clean MgO(100) surface, surface Mg atom (bonded to 5 O, and to N of the adsorbate; 0.1 Å above the adsorbate-free surface's top heavy atom) beside intact adsorbed SiH3(NMe2), coverage 0.71 × 10¹⁴ cm⁻² | r²SCAN on r²SCAN+rVV10 geometries | ground-state Bader charge of Mg: 1.68 e | QTAIM charge of Mg in the presence of the core hole, including the hole's charge: 2.25 e
Sn_W in a-W₃₆Si₁₄N₅₀, averaged over sites | r2SCAN (remark: a learned potential made the glass) | net atomic charge of Sn from Bader analysis: 1.22 e | Bader volume of Sn: 15.4 Å3 | m_Sn: 0 μB | distance between Sn and the closest atom: 2.12 Å
single Mo adatom at a close-packed step of Ag(100) | transition-state theory on PBEsol with r²SCAN+rVV10's prefactor (remark: the same calculation in r2SCAN+rVV10 missed its lab check on barriers; the adatom is metastable, as it's lower once it enters or rearranges the surface) | per-path rate constant for interlayer hopping down the step at 25 °C: 0.0019 s⁻¹ | per-path rate constant for interlayer hopping down the step at 100 °C: 2.2 s⁻¹ | per-path rate constant for interlayer hopping down the step at 250 °C: 6600 s⁻¹ | per-path rate constant for interlayer hopping down the step at 400 °C: 560000 s⁻¹
fluorinated bixbyite In2O3(111), with 3.4 bridging F per nm², C atom (in C5H7O2; bonded to O and 2 C; one of 2 alike) of reacted acetylacetone (enol) (split into C5H7O2 (on In) and H (on O)), coverage 0.56 per nm² | HSE06 ΔSCF on r²SCAN+rVV10 geometries (remark: its lab check passed, but had no case like this; other products may be lower) | EB(C 1s) (adsorbate-free surface E_vac = 0, calibrated to one experimental line): 292.51 eV
a-InGaZnO (In:Ga:Zn = 2:1:2), O atom (bonded to 1 In, 1 Ga and 1 Zn; to 1 In, 1 Ga and 2 Zn without the defect; 2.67 Å from the defect) at an O vacancy holding one H (charge +1; as H on metal; the missing O was bonded to 1 In, 1 Ga and 1 Zn; nearest metals Ga at 1.9 Å, Zn at 2.2 Å, Zn at 2.7 Å, In at 3.0 Å and Ga at 3.7 Å) | HSE06 on r²SCAN geometries (remark: such values missed their lab check; a learned potential made the glass; the sign means little, as η is near 1) | electric quadrupole coupling constant C_Q of the O-17 nucleus: 4.95 MHz
(1̄11) facet of monoclinic HfO₂ hydroxylated to 2.3 terminal and 2.3 bridging OH sites per nm², gain peak (mostly the antisymmetric C-H stretch of CH3 bonded to C) in the infrared difference spectrum (after less before, reacting groups only, field normal to the surface, 20 cm-1 line width) of the step O-H* + GaEt3 → O-GaEt2* + C2H6, supercell cross-section 1.3 nm² | r²SCAN+rVV10 (remark: such values missed their lab check in r2SCAN+rVV10; the product may have lower forms) | ω_harm: 3072 cm⁻¹
the gas-phase protolysis Ta(CH3)3Cl2 + PH3 → Ta(CH3)3(PH2)Cl + HCl | transition-state theory with Eckart tunneling on r²SCAN-D4//ωB97X-D3(BJ) (remark: the same calculation in ωB97M-V missed its lab check on rates) | log₁₀[k∞(100 °C)/(cm³ molec⁻¹ s⁻¹)]: -32.7 | log₁₀[k∞(200 °C)/(cm³ molec⁻¹ s⁻¹)]: -28.6 | log₁₀[k∞(300 °C)/(cm³ molec⁻¹ s⁻¹)]: -25.9 | log₁₀[k∞(400 °C)/(cm³ molec⁻¹ s⁻¹)]: -23.9
amorphous In-Zn-O with In:Zn = 2:1, O atom (bonded to 3 In and 2 Zn at 2.18 to 2.35 Å), melt-quench model no. 5, without defects | LAK on r²SCAN geometries (remark: such values missed their lab check; a learned potential made the glass) | electric quadrupole coupling constant C_Q of the O-17 nucleus: 2.09 MHz
N on O's site near the interface of amorphous HfO2 on amorphous InGa3Zn2O8, 0.6 Å into the amorphous InGa3Zn2O8 from interface 1, at a site bonded to 1 Ga + 1 Hf + 1 Zn | TASK (remark: one site in one model; includes a wider rearrangement of the stack; not converged with the cell's size; the same calculation in HSE06 missed its lab check) | trap energy ET − EV for the +3/+2 transition, with respect to the a-InGa₃Zn₂O₈ valence band: 1.68 eV
reaction Mo(CH2CHCH2)Cp(CO)2* → Mo(CH2CHCH2)(CO)2* + (Cp)* on Mo(321) precovered with 6.6 CO per nm², cell cross-section 1.67 nm^2 | rev-vdW-DF2 (remark: this method missed its lab check on clean surfaces' barriers; the barrier may be far too high, as the path may not begin at the reactant's lowest pose; the path may rise further; any barrier to entering the layer is left out; only an estimate, as no saddle converged) | saddle-point energy with respect to the gaseous reactant: -0.67 eV
clean InAs(110) surface, surface As atom (bonded to H and 3 In; 0.4 Å below the adsorbate-free surface's top heavy atom) beside the adsorbed product of the step MeOH → OMe* + H* (MeOH dissociates at a bond to H), coverage 0.64 × 10¹⁴ cm⁻² | PBEsol ΔSCF on r²SCAN+rVV10 geometries (remark: its lab check passed, but had no case like this; its calibration, in a metal, may not carry over; the product may have lower forms) | EB(As 3d5/2) (adsorbate-free surface E_vac = 0, calibrated to one experimental line): 45.99 eV
amorphous In-Zn oxide (In:Zn = 1:2), O atom (bonded to 2 In and 2 Zn; 2.75 Å from the defect) at an O vacancy (charge 0; the missing O was bonded to 3 In and 2 Zn; nearest metals Zn at 1.6 Å, In at 1.9 Å, In at 2.4 Å, Zn at 2.4 Å and In at 2.7 Å) | r2SCAN (remark: not checked against measurements; a learned potential made the glass; includes a lasting rearrangement of the glass; with the core hole its sign may differ) | initial-state O 1s core-level binding energy shift relative to the O average in the defect-free film: 0.05 eV | ΔEB(O 1s, initial state) with respect to the same site in the defect-free cell: 0.14 eV
NiAl (CsCl prototype), Σ5 (210)[001] symmetric tilt GB, Cu on Al site, energetically preferred site, 0.73 nm² of boundary area per solute atom | r2SCAN | d_min(Cu-Ni) at the Cu solute: 2.50 Å | d_min(Cu-Al) at the Cu solute: 2.75 Å | Bader charge of solute Cu: -0.18 e | Voronoi polyhedral volume of the Cu solute atom: 13.6 Å3
amorphous In-Zn oxide (In:Zn = 5:1), Zn atom (bonded to 4 O; 3.16 Å from the defect) at interstitial H (charge -1; as H on metal; nearest metals Zn at 1.7 Å, In at 2.0 Å, Zn at 2.5 Å, Zn at 3.2 Å and In at 3.3 Å) | HSE06 on r²SCAN geometries (remark: such values missed their lab check; a learned potential made the glass; usually not the lowest form at this charge) | ⁶⁷Zn C_Q: -10.7 MHz
ZnO(101̄0) (wurtzite), hydroxylated, with 3.0 terminal OH/nm², 3.0 bridging OH/nm² and 3.0 H₂O/nm², Cl atom (in Cl5Si2; bonded to Si; one of 5 alike) of the adsorbed product of the step O-H* + Si2Cl6 → O-Si(SiCl3)Cl2* + HCl (SiCl3 = trichlorosilyl), coverage 0.75 × 10¹⁴ cm⁻² | r²SCAN ΔSCF on r²SCAN+rVV10 geometries (remark: its lab check passed, but had no case like this; the product may have lower forms) | EB(Cl 2p3/2) (adsorbate-free surface E_vac = 0, calibrated to one experimental line): 204.99 eV
amorphous phase of Ir₃₅Ti₆₅, quenched from the melt | r²SCAN on PBEsol geometries (remark: a learned potential made the glass) | estimated proportion of the projected density of states (PDOS) at EF due to Ir: 22 % | estimated proportion of the projected density of states (PDOS) at EF due to Ti: 78 %